Computed values

[r2SCAN] Sr2ZrTeO6 (C2/m): density = 5.63 g/cc, energy relative to the most stable decomposition products = 162 meV per atom, energy of cohesion = 5.55 eV atom⁻¹
[r2SCAN+rVV10] Li₂CsBAs₂ (I4/mmm, tetragonal): εs = 10.6